When a B-on-Si substitution in TaSiC₂ [P3m1, no. 156] (x_B = 11.1%) is calculated with DFT (PBEsol), the density of states within about 0.4 eV of the Fermi level is 0.407 states/eV per atom. We ran DFT (PBEsol) on a P-on-As substitution in Nb₂CAs MAX phase (substitution level 1/8) and found that its density of states within about 0.4 eV of the Fermi level is 0.354 states/eV per atom. When a neutral Ag vacancy (next to 8 Ag, 1 Bi, 1 Ga and 2 In) in Ag9InGaBi [P3] (36-atom cell) is calculated with DFT (PBE), the density of states within about 0.4 eV of the Fermi level is 0.326 states/eV per atom. When Ti₂VW₃N₆ [Imm2, no. 44] is calculated with DFT (PBEsol) (remark: doubtful), the density of states within about 0.4 eV of the Fermi level is 0.214 states/eV per atom. We ran AM05 on Ti₃SeS₂ [P6̄m2, no. 187] and found that its density of states within about 0.4 eV of the Fermi level is 0.372 states/eV per atom. When a neutral Al vacancy in lithium aluminide (LiAl) [R3̄m, no. 166] (biaxially strained by +2% in the (111) plane, cell of 32 atoms) is calculated with DFT (PBE), the density of states within about 0.4 eV of the Fermi level is 0.204 states/eV per atom. We ran DFT (LDA) on a neutral S vacancy (next to 3 W) in WVS₄ [P6̄m2, no. 187] (periodic cell with 24 atoms) and found that its density of states within about 0.4 eV of the Fermi level is 0.452 states/eV per atom, its net spin moment of the cell is 0.004 μB and its largest spin moment on one atom is 0.001 μB. We ran DFT (PBE) on KAu₄Ge₂ [I4/mcm, no. 140] (remark: doubtful) and found that its density of states within about 0.4 eV of the Fermi level is 0.322 states/eV per atom. When a neutral Th vacancy in ThCu₂H₂ [P6/mmm, no. 191] (periodic cell with 30 atoms) is calculated with DFT (LDA), the density of states within about 0.4 eV of the Fermi level is 0.409 states/eV per atom. When W₂HfMoS₄Se₄ [Pm, no. 6] is calculated with r2SCAN+D3(BJ) (remark: doubtful), the density of states within about 0.4 eV of the Fermi level is 0.290 states/eV per atom. When a neutral native B interstitial in NaPt₃B [P6/mmm, no. 191] (periodic cell with 30 atoms) is calculated with DFT (PBEsol), the density of states within about 0.4 eV of the Fermi level is 0.252 states/eV per atom. When Hf₃Ge₂ [P4/mbm, no. 127] is calculated with DFT (PBE), the density of states within about 0.4 eV of the Fermi level is 0.627 states/eV per atom. We ran DFT (r2SCAN) on a vanadium-on-Ti substitution in TiMoTe₄ [P6̄m2, no. 187] (x_V = 25%) and found that its density of states within about 0.4 eV of the Fermi level is 0.312 states/eV per atom, its spin polarisation near the Fermi level is 30.26 %, its net spin moment of the cell is 1.705 μB and its largest spin moment on one atom is 1.623 μB. We ran DFT (PBEsol) on Pd substituting for Ni (next to 1 Ge, 6 Ni and 6 Si) in Ni4GeSi3 [R3] (6.25% Pd) and found that its density of states within about 0.4 eV of the Fermi level is 0.393 states/eV per atom. We ran DFT (LDA) on Li3Mg3Ag2 [Amm2] and found that its density of states within about 0.4 eV of the Fermi level is 0.349 states/eV per atom. When SrPtAs [P63/mmc] is calculated with DFT (r2SCAN), the density of states within about 0.4 eV of the Fermi level is 0.500 states/eV per atom.